bct Fe3B was studied in r2SCAN, where its average atomic basin volume of iron from Bader analysis equals 10.2 Å3 and its average atomic basin volume of boron from Bader analysis equals 9.0 Å3.